Computed values

MS-PBEl gives AlAgYLa(110) (space group F-43m) (7.8 Å thick film) (remark: doubtful: the cell's symmetry or starting geometry may have kept it from a lower structure) an E_vac − EF of 3.2 eV.
DFT-r2SCAN gives a neutral Ga vacancy (V_{Ga}) (site 1 of 7) in AlGa7N5P3 (space group Pm) (32-atom supercell) a mean radial displacement of the defect's first coordination shell (positive outward) of 0.224 angstrom and a maximum displacement of a host atom from its unrelaxed position of 0.517 angstrom.
MACE-MPA-0 (machine-learned potential) gives WMnGa2O8 (space group Cmmm) (remark: without LO-TO splitting) a top zone-centre optical mode of 795 cm^-1.
PET-MAD-S 1.6 (machine-learned potential) predicts that Pb substituting for Ir in Cr3Ir (space group Pm-3n) (1 in 8) has a substitutional energy of 2.8 eV.
OFR2 gives Te substituting for P (Te_{P}) in IrZrP (space group Pnma) (1-in-8 replacement) (remark: doubtful: it includes the strain energy of another functional's geometry) a substitutional energy of 2.7 eV.
r2SCAN+D3(BJ) predicts that ordered HgSe0.25S0.75 (space group Pm) has a formation energy per atom of -0.2 eV/atom.
r2SCAN+D3(BJ) gives F substituting for O (F_{O}) (next to 1 Ir) in IrBa2O4 (space group I4/mmm) (1-in-20 replacement) a density of electronic states g(E) within roughly 0.4 eV on either side of the Fermi level of 0.401 states/eV per atom.
DFT-r2SCAN predicts that F substituting for B (F_{B}) in YB6 (space group Pm-3m) (1-in-24 replacement) (remark: doubtful) has a substitutional energy of -0.2 eV.
optB88-vdW gives tetragonal YOCl(100) (space group P4/nmm) (7.7 Å thick film) (remark: doubtful: it includes the strain energy of another functional's geometry) a surface energy σ of 1.0 J/m^2.
DFT-r2SCAN predicts that ordered CdSe0.2Te0.8(100) (space group I-4m2) (4.5 Å thick film) has an ionization potential (IP) of 5.6 eV.
PET-OMat-S (machine-learned potential) gives a neutral Mo vacancy (Vac_{Mo}) in MoV2Nb (space group P4/mmm) (32 atoms per supercell, pure elements as reference) a ΔEf of 3.3 eV.
DFT-r2SCAN gives a two-dimensional crystal of PbO (space group P63mc) (4-layer-thick film) (remark: doubtful) an electron affinity χ of 2.3 eV.
PET-OMAD-S (machine-learned potential) gives PtY2Si (space group P21/m) a min. optical phonon freq. at Γ (imag. as negative) of 68.14 cm^-1.
DFT-HSE06 predicts that CoSc7Cl12 (space group R-3) has a computed largest energy gap near the Fermi level of 0.818 eV and a computed energy gap between occupied and unoccupied states of 0.818 eV.
DFT-PBEsol gives Ru substituting for Co (Ru_{Co}) in CoIrV (space group P63/mmc) (1-in-12 replacement) a density of electronic states g(E) within roughly 0.4 eV on either side of the Fermi level of 0.757 states/eV per atom.
HISS predicts that Zr5C3N2 (space group R-3m) has a density of electronic states g(E) within roughly 0.4 eV on either side of the Fermi level of 0.175 states/eV per atom.
DFT-HSE06 gives CaSrNF(11-20) (space group R3m) (9.0 Å thick film) a mean nearest-neighbour (NN) spacing of 2.359 angstrom, a film thickness (nucleus to nucleus) of 7.489 angstrom and a shortest nearest-neighbor distance of 2.280 angstrom.
r2SCAN+rVV10 gives the (001) surface of wolframite-type MgMoO4 (space group P2/c) (4.9 Å film) a surface energy σ of 0.9 J/m^2.
DFT-HSE06 gives Au2SrSiSe4 (space group I222) a formation energy per atom of -0.8 eV/atom.
SevenNet-0 (machine-learned potential) predicts that neutral antisite Ga on the Co sublattice (Ga_{Co}) in Ga4CoBa (space group Pmma) (24 atoms per supercell, pure elements as reference) has a ΔEf of 0.4 eV.
DFT (LDA) gives PtPd5Cr2 (space group I4/mmm) (remark: not the ground state) an incompressibility of 234 GPa.
PET-OMat-S+D3(BJ) (machine-learned potential) predicts that Ge substituting for B in In3BN4 (space group P-43m) (1 in 8) has a substitutional energy of -0.2 eV.
PBEsol+DMFT gives vanadium substituting for Bi in rhombohedral AlBiO3 (1-in-8 replacement) a largest persistent d-electron local moment in the paramagnet of 1.987 μB and a maximum short-time (τ = 0) d-shell moment of 2.159 μB.
AM05 predicts that a neutral La vacancy (V_{La}) in Ni4La2GeSi3 (space group P-4m2) (30-atom supercell) has a density of electronic states g(E) within roughly 0.4 eV on either side of the Fermi level of 0.634 states/eV per atom.
DFT (LDA) gives GaCuOS(001) (space group P21/c) (5.9 Å thick film) a computed bandgap of 2.0 eV.
TASK predicts that a neutral O vacancy (V_{O}) (site 2 of 8) in SnIn2Mg3O8 (space group Cm) (28-atom supercell) has a computed largest energy gap near the Fermi level of 1.645 eV and a computed energy gap between occupied and unoccupied states of 1.246 eV.
HSE06+D3(BJ) gives a two-dimensional crystal of LaGeI (space group P-3m1) (1-layer-thick film) a computed bandgap of 0.0 eV.
r2SCAN+rVV10 gives the (0001) surface of CdO (space group P63/mmc) (11.8 Å film) a surface energy σ of 0.8 J/m^2. In experiments on CdO (Fm-3m), the mean surface energy is 0.5 J/m² (rough surface enthalpy from heat of dissolution of powder, heat of solution calorimetry).
r2SCAN+D3(BJ)+SOC gives the (11-20) surface of Mg2CdHgTe4 (space group P3m1) (4.6 Å film) (remark: doubtful: it includes the strain energy of another functional's geometry) a surface energy σ of 0.3 J/m^2.
DFT-PBEsol predicts that Sn substituting for Ge (Sn_{Ge}) in TaGe (space group P213) (1-in-16 replacement) has a density of electronic states g(E) within roughly 0.4 eV on either side of the Fermi level of 0.382 states/eV per atom.
DFT-HSE06 gives the (100) surface of Hf3Zr2Ti2N7 (space group C2/m) (9.8 Å film) a density of electronic states g(E) within roughly 0.2 eV on either side of the Fermi level of 0.306 states/eV per atom.
BLYP predicts that Pt2Rh5(100) (space group I4/mmm) (6.7 Å thick film) has a density of electronic states g(E) within roughly 0.2 eV on either side of the Fermi level of 1.800 states/eV per atom.